{"compound": "Ge (germanium)", "system": "substitutional W dopant", "method": "HSE06", "distance from the W atom to its nearest neighbour, Ge (charge 0) [Å]": 2.48, "displacement of the W atom from the lattice site (charge 0) [Å]": 0.11, "distance from the W atom to its nearest neighbour, Ge (charge -1) [Å]": 2.44, "displacement of the W atom from the lattice site (charge -1) [Å]": 0.01}